Mg<sub>2</sub>CdZnS<sub>3</sub>O (Pm); DFT (PBEsol); electron band mass 0.21 m_0
Bi2S2ICl (Pmn21); GLLB-SC (remark: doubtful); electron band mass 0.46 m_0